Calculated properties

compound  space group  theory  average volume per atom [Å³/atom]
Ag₃Pt  #47  r²SCAN  16.7